Simulation summary

r2SCAN molecular dynamics gives the recoil ejection of Zn(SH) from the surface of zinc-blende ZnS(110), with one H2S for each top Zn, a third of them split into SH and H (10.83 eV center-of-mass recoil of Zn(SH) along the outward normal, with its Zn atom 2.71 Å below the highest atom and 3 Zn-S bonds to the substrate, cell area 1.22 nm², T = 0 K, one trajectory) a backward pull on the Zn(SH) unit 275.52 fs into the trajectory of 0.42 eV/Å.